Task: estimate the r²SCAN+rVV10 result for a vacuum-separated HfO₂ (101) slab containing 5 cation planes and constructed from the tetragonal structure (space group P42/nmc) (indices based on a 3.6 × 3.6 × 5.2 Å unit cell, +1.5% in-plane biaxial strain, no adsorbates) (remark: this method missed its lab check; it may have no barrier to the lower form; only metastable).
Answer: percent change in the distance between cation planes 1 and 2 with respect to the bulk (counting inward from each surface and averaging the two) -1.0 % and percent change in the distance between cation planes 2 and 3 with respect to the bulk (counting inward from each surface and averaging the two) -0.2 %